Simulation summary

## Ir$_2$AlB$_2$(105) surface (I4/mmm)
DFT-PBE results
work function: 5.15 eV